formula & space group & system & theory & remark & result \\
\hline
NbMoN$_{2}$ & P-3m1, No. 164 & - & PET-MAD-S 1.6 (machine-learned potential) & - & shear modulus (VRH average) 193.5 GPa; modulus of elasticity (Hill average) 477.7 GPa; C11 469.0 GPa; C12 175.5 GPa; C13 202.4 GPa; C33 633.6 GPa \\
Pb$_{2}$ZrSnS$_{6}$ & Cm, No. 8 & - & MACE-MPA-0 (machine-learned potential) & doubtful: it relaxed to a cell whose proportions differ from the given one's by over 8% & shear modulus (VRH average) 12.99 GPa; modulus of elasticity (Hill average) 33.95 GPa; VRH Poisson's ratio 0.307; polycrystalline longitudinal elastic wave velocity v$_{l}$ 3.114 km s⁻¹; polycrystalline transverse sound velocity 1.645 km s⁻¹; Debye temperature Θ$_{D}$ from the average sound velocity 179.8 K \\
Mg2Zn3O5 & Imm2 & - & MACE-MPA-0 (machine-learned potential) & - & shear modulus (VRH average) 44.55 GPa; modulus of elasticity (Hill average) 119.5 GPa; VRH Poisson's ratio 0.341; polycrystalline longitudinal elastic wave velocity v$_{l}$ 6.494 km s⁻¹; polycrystalline transverse sound velocity 3.191 km s⁻¹; Debye temperature Θ$_{D}$ from the average sound velocity 461.9 K \\
NaLaPI & P4/mmm, No. 123 & - & PET-OMat-S (machine-learned potential) & - & shear modulus (VRH average) 23.47 GPa; modulus of elasticity (Hill average) 58.73 GPa; C11 93.82 GPa; C12 41.93 GPa; C13 9.39 GPa; C33 62.90 GPa \\
PbHgSe$_{2}$ & P3m1, No. 156 & - & PET-OMat-S+D3(BJ) (machine-learned potential) & - & shear modulus (VRH average) 6.83 GPa; modulus of elasticity (Hill average) 18.90 GPa; C11 46.80 GPa; C12 30.42 GPa; C13 17.39 GPa; C33 30.41 GPa \\
Mg$_{2}$HgSeTe$_{2}$ & I-4m2, No. 119 & using the Cd$_{2}$HgSeTe$_{2}$ cell parameters & PET-OMAD-S (machine-learned potential) & - & shear modulus (VRH average) 11.12 GPa; modulus of elasticity (Hill average) 30.12 GPa; C11 54.88 GPa; C12 20.27 GPa; C13 29.99 GPa; C33 40.67 GPa \\
bismuth sodium titanate & P4mm, No. 99 & - & DFT-PBE & - & shear modulus (VRH average) 21.66 GPa; modulus of elasticity (Hill average) 58.24 GPa; C11 196.8 GPa; C12 34.47 GPa; C13 46.71 GPa \\
K$_{2}$TaBiO$_{6}$ & Fm-3m, No. 225 & - & MACE-MPA-0 (machine-learned potential) & - & shear modulus (VRH average) 86.10 GPa; modulus of elasticity (Hill average) 208.7 GPa; C11 269.0 GPa; C12 46.57 GPa; C44 72.49 GPa; VRH Poisson's ratio 0.212 \\